With PET-OMat-S+D3(BJ) (machine-learned potential), we obtain for magnesium zinc selenide (MgZnSe₂) [R-3m] a volume of 19 Å^3/atom.

Calculations on tantalum manganese aluminum boride (Ta₃MnAl₂B) [Fd-3m] with PBE yield a theoretical gap between occupied and unoccupied bands at the sampled k-points (may overestimate the band gap, reported as 0 below 0.1 eV) of 0.00 eV.

With PBEsol, we obtain for tantalum niobium nitride (TaNbN₂) [Pmm2] a volume of 11 Å^3/atom.

With LAK, we obtain for potassium lead tin oxide (K₂PbSnO₃) [C2] (biaxially strained by +2% in the (001) plane, cell otherwise fixed) (remark: doubtful: it includes the strain energy of another functional's geometry) an elastic strain energy of -2.072 meV atom⁻¹.